formula; space group; system; method; remark; result; observed
lonsdaleite (C); P63/mmc; -; PBEsol; -; "hole effective mass (harmonic mean over directions) 0.442 m0; isotropic shear modulus μ (Hill approximation) 533.4 GPa; E_Hill 1147 GPa; elastic stiffness constant C11 1217 GPa; elastic stiffness constant C12 106.8 GPa"; C (diamond, Fd-3m): hole mass 1.1 m_e (300 K), shear modulus 535 GPa (isotropic average), Young's modulus 1200 GPa (298 K)
B6 N5 P1; No. 146; -; GFN1-xTB (tight binding); -; "hole effective mass (harmonic mean over directions) 1.333 m0; isotropic shear modulus μ (Hill approximation) 273.3 GPa; E_Hill 637.2 GPa; elastic stiffness constant C11 717.3 GPa; elastic stiffness constant C12 148.7 GPa"; -
CdSe (cadmium(II) selenide); No. 216; with the lattice vectors of CdS; PBEsol; -; hole effective mass (harmonic mean over directions) 0.164 m0; unstrained CdSe (P63mc): hole mass 0.6 m_e
CdS (cadmium(II) sulfide); No. 186; (10-10) biaxial strain, ε = +0.5%; PBE; -; "hole effective mass (harmonic mean over directions) 0.319 m0; energy relative to the unstrained structure 0.197 meV per atom; average in-plane normal stress (+ tensile, − compressive) 0.390 GPa"; unstrained CdS (phase not stated): hole mass 0.81 m_e (1.7 K, cyclotron resonance)
AlF3 (aluminum trifluoride); No. 167; with the lattice vectors of CrF3; PBE; doubtful; hole effective mass (harmonic mean over directions) 2.671 m0; -
Cs2 I6 Pb1 Sn1; No. 83; -; PBE; -; hole effective mass (harmonic mean over directions) 0.161 m0; -
K2AgAlCl6; Fm-3m; -; PBE; doubtful; hole effective mass (harmonic mean over directions) 1.024 m0; -
Cd1 Te4 Ti1 Tl2; No. 121; -; GLLB-SC; -; hole effective mass (harmonic mean over directions) 0.762 m0; -
Br3 I3 La2; No. 174; (11-20) biaxial strain, ε = -3%; PBEsol; -; "hole effective mass (harmonic mean over directions) 0.639 m0; energy relative to the unstrained structure 10.12 meV per atom; average in-plane normal stress (+ tensile, − compressive) -1.542 GPa"; -
Ge1 S1 Se7 Sn3; -; two-dimensional (2D) nanosheet, ε_biax = -1% in plane; PBE; -; "hole effective mass (harmonic mean over directions) 0.361 m0; energy relative to the unstrained structure 2.158 meV per atom; mean in-plane stress (σxx + σyy)/2 (negative in compression) -0.831 N/m"; -
Mg2 O6 Sn1 Ti1; No. 146; (10-10) biaxial strain, ε = -3.6%; PBEsol; -; "hole effective mass (harmonic mean over directions) 1.862 m0; energy relative to the unstrained structure 25.65 meV per atom; average in-plane normal stress (+ tensile, − compressive) -10.59 GPa"; -
S1 Se1 W1; No. 8; +3% uniaxial deformation along [010]; GFN1-xTB (tight binding); -; "hole effective mass (harmonic mean over directions) 0.588 m0; energy relative to the unstrained structure 8.546 meV per atom; axial stress under uniaxial loading (tensile positive) 4.938 GPa"; -